Computed values

According to r²SCAN, Nb<sub>2</sub>RhPt<sub>6</sub> (space group C2/m) has a resistivity times mean free path along worst axis of 21.2 ×10⁻¹⁶ Ω m².

According to r²SCAN, Y8Ge3PS4 (space group R-3m) has a unscreened plasma energy of free electrons of 2.89 eV, a lowest plasmon of 16.37 eV, a sunlight absorbed by an opaque piece of 63 %, a daylight through a 10 nm film of 44 %, a width of hyperbolic range of 0.00 eV and a mean interband ε2 from 800 to 2500 nm of 7.6.